- orthorhombic BaUSi2O8 (space group Cmcm), neutral silicon self-interstitial (Si(i)), supercell of 24 atoms: DFT-PBEsol largest shift of a host atom 0.365 Å